formula	symmetry	method	formation energy from the elements [eV per atom]	expt.
Fe3Sb4O6F6	R3m	r²SCAN+U	-1.98	-
SrZrSiO5	C2/c	r²SCAN+rVV10	-3.48	-
Mn5Ir2PtN	P4/mmm	r2SCAN meta-GGA	-0.50	-
LaScSiO5	C2/c	DFT (PBE)	-3.28	-
NaLiBa2F6	Fm-3m	r²SCAN0	-3.78	-
Li8Sb2O9	C2/m	r2SCAN meta-GGA	-2.01	-
Cu4Co5O9	P1	r²SCAN+U	-1.00	-
LuI3	P63/mmc	HSE06+D3	-1.39	LuI3 (R-3): formation enthalpy = -548 kJ/mol (298 K)
RbGa25Ge23Te24	R3	r²SCAN+rVV10	-0.28	-
KGeTaO5	Pna21	HSEsol	-2.45	-
NbFe6Ge6	P6/mmm	r2SCAN meta-GGA	-0.11	-
BaPdTeO5	Imma	r²SCAN+rVV10	-1.67	-
Li2Mg5Ni3O10	P-1	r2SCAN meta-GGA	-2.20	-
NbI3	C2/m	r²SCAN+D4	-0.59	-
GdZnIn	P63mc	r2SCAN meta-GGA	-0.56	-
Heusler Pd2HfGa	-	DFT (PBE)	-0.72	-